DFT results

Task: estimate the r2SCAN meta-GGA result for the (0001) surface of C40 NbSi2 (space group P6222) (8.8 Å film) (remark: doubtful: it includes the strain energy of another functional's geometry).
Answer: surface energy per unit area 2.37 J m⁻²

Q: What does r2SCAN meta-GGA give for the WNi(110) surface (space group P4/mmm, tetragonal) (thickness t = 7.5 Å)?
A: The mean nearest-neighbor separation is 2.525 angstrom, the slab thickness between the outermost nuclei is 5.515 angstrom and the separation of the closest pair of atoms is 2.488 angstrom.

Q: What does DFT (PBE) give for the InB<sub>3</sub>P<sub>2</sub>Sb<sub>2</sub>(11-20) surface (space group R3m, rhombohedral) (thickness t = 9.3 Å)?
A: The E<sub>vac</sub> − E<sub>CBM</sub> is 4.35 eV.

Task: estimate the DFT (PBEsol) result for the Si<sub>Al</sub> defect (site 1 of 2) in TiNbRu<sub>4</sub>Al<sub>2</sub> (space group P4/mmm, tetragonal) (1 in every 8 substituted).
Answer: density of states within about 0.4 eV of the Fermi energy 0.552 states/eV per atom